Formula; Symmetry; Case; Method; Calculated Kane energy of the transition across the least direct gap [eV]
In2Se5; C2/m; -; r2SCAN; 0.52
Ca3MoO6; P21/c; -; r2SCAN; 0.20
wolframite-type InNbO4; -; gap: HSE06, wavelength: 589, thickness: 500; r2SCAN; 0.31
CuGaSiSe4; I-4; -; r2SCAN; 5.03
rhombohedral LaGaO3; -; -; r2SCAN; 2.38
ZnGa2GeN4; Pmn21; -; r2SCAN; 6.67
ZnAlSbTe; Pmm2; -; r2SCAN; 0.00
ZnGeAsP; I212121; gap: HSE06, wavelength: 589, thickness: 500; r2SCAN; 4.55